Computed values

Fe2Co3Pd [P4mm] was studied in DFT-HSE06 (remark: doubtful: the cell isn't fully relaxed), where its magnetic moment equals 2.10 μB/atom. Within HSEsol, Ga1 Ni2 Pd1 [No. 123] ((110) in-plane biaxial strain of -0.8%) is found to have a magnetic moment of 0.28 μB/atom. BaCoPtP2 [I-4m2] (on the lattice of BaCoNiP2) was studied in r2SCAN+rVV10, where its magnetic moment equals 0.21 μB/atom. Within DFT-HSE06, Al2 Fe1 Rh3 [No. 123] (+3% strain along the [100] axis, no transverse cell relaxation) is found to have a magnetic moment of 0.76 μB/atom. Au8 Sc2 Ti1 Zr1 [No. 139] was studied in DFT-r2SCAN, where its magnetic moment equals 0.09 μB/atom. Fe1 Nb1 Pt2 [No. 123] (in the NbZnPt2 lattice) was studied in LDA (VWN), where its magnetic moment equals 0.26 μB/atom. Ba2 La1 O6 Ru1 [No. 148] was studied in GAM (remark: not the ground state), where its magnetic moment equals 0.30 μB/atom. wurtzite MnO [P63mc] was studied in DFT-PBEsol (remark: not the ground state), where its magnetic moment equals 2.50 μB/atom.